compound, space group, case, theory, remark, work function [eV]
(010)-oriented Sc₂Ru₃Al surface, #65, 13.1 Å film, vdW-DF3-opt2, -, 4.38
(110)-oriented Sc₄RuAg₃ surface, #123, 6.9 Å film, HSE06, -, 3.62
(010)-oriented Sc₆Cu₅Zn surface, #65, 6.8 Å film, PBEsol, -, 3.58
(010)-oriented PtSbSe surface, #31, 5.2 Å film, r2SCAN, -, 4.17
AlB7N4P4, Cm, "sheet, 2 layers", r²SCAN+D3(BJ), "doubtful: the k-mesh, or the interpolation on it, may be too coarse", 5.22
(010)-oriented Mg₄La₂IrRh surface, #38, 6.2 Å film, r²SCAN+SOC, -, 3.27
(110)-oriented ZrCu₂Zn surface, #225, 10.8 Å film, r²SCAN+D3(BJ), -, 4.01
Nb₃MoRu₂, -, "thin (010)-oriented layer, about 13 Å thick ({110} on the underlying cubic axes), with Rh for the outermost Ru", BLYP, -, 3.68
Nd2Fe2O3Se2, I4/mmm, "(100) surface, 3.9 Å film", PBEsol, -, 4.42
Ti₄AgZn, -, "thin (110)-oriented layer, about 8 Å thick, with Cu for the outermost Ag", PBEsol, "doubtful: the cells may be in different spin or electronic states, so their differences needn't come from the stated change", 3.95
(11-20)-oriented SrGa₅ surface, #191, 6.8 Å film, PBEsol, -, 3.58
(100)-oriented SrMgZnGa₂ surface, #119, 8.7 Å film, HSE06, -, 3.44